DFT results

When tetragonal K2CdGeS4 (I-42m) is calculated with r2SCAN+rVV10, the formation energy is -1.04 eV per atom.
When monoclinic Ga2Si2O7 (P21/c) is calculated with r²SCAN, the formation energy is -2.56 eV per atom.